Task: estimate the HSE06@PBE result for zinc blende GaAs (-2.4% uniaxial strain along [110]).
Answer: calculated minimum direct energy gap 1.190 eV
Experimentally, unstrained GaAs (cubic, F-43m) has a band gap of 1.42 eV (direct).